Simulation summary

[DFT (PBEsol)] MgGe2S2Se (Immm): volume = 19.6 Å³/atom
[MACE-MPA-0 (machine-learned potential)] tetragonal aluminium niobate (AlNbO4) (#109), +2.25% shear strain between [001] and [100]: lowest optical phonon at the zone centre (negative if imaginary) = 114.9 cm⁻¹
[r2SCAN+SOC] Sc2NiAl8 (P4/mmm): density of states within about 0.4 eV of the Fermi level = 0.293 states/eV per atom
[Stillinger-Weber (force field)] orthorhombic HgSe3Zn2 (#44): bulk modulus = 60 GPa